DFT results

Calculations on anatase TiO2 with 1 In for Ti and 1 interstitial Li in 16 formula units (lowest arrangement found, stress-free, space group Pm) with r²SCAN+rVV10 (remark: not checked against measurements; functionals give different space groups) yield a mean bond length of In of 2.101 Å, a shortest bond of In of 2.062 Å, an effective coordination number of In of 5.8, a largest displacement of In from its ideal site of 0.02 Å, a mean bond length of Ti of 1.948 Å and a shortest bond of Ti of 1.864 Å.